With WC, we obtain for Hf₆W₃PdAu₂ (No. 65) (remark: doubtful: it includes the strain energy of another functional's geometry) an energy of mixing from Hf2WPd and Hf2WAu in the P4/mmm structure of 4.068 meV/atom.

Calculations on LaPd₃Au₂ (No. 191) (on the lattice of SrPd3Au2) with HISS yield a calculated band gap of 0.00 eV.

Calculations on Zn3WN4 (I-42m) with PET-OMat-S (machine-learned potential) yield a shear modulus (Hill average) of 61.97 GPa, a Young's modulus (Hill average) of 161.6 GPa, an elastic constant C11 of 194.1 GPa, an elastic constant C12 of 107.5 GPa, an elastic constant C13 of 111.1 GPa and an elastic constant C33 of 189.9 GPa.

Calculations on β-cuprous mercuric iodide (No. 121) (+1.5% uniaxial strain along [001]) with HSE (remark: without LO-TO splitting) yield a top optical phonon of 128 cm⁻¹.